CrRu₅Si₄ [P4/mmm, tetragonal]; r²SCAN (remark: not the ground state); density of electronic states g(E) within roughly 0.4 eV on either side of the Fermi level: 0.334 states/eV per atom; spin polarisation in the vicinity of the Fermi level: 51.51 %; highest spin magnetic moment among all atomic sites: 2.678 μB
GaI₂ [C2, monoclinic], (100) surface plane, 20.6 Å thick film; r²SCAN; IP: 6.66 eV